Computed values

According to PET-OMAD-S (machine-learned potential), Li₅Cu (P4/mmm, #123) (on the lattice of Ag5Cu) has a wavenumber of the lowest-lying optical phonon at the Brillouin zone centre (negative if imaginary) of 91.88 cm⁻¹.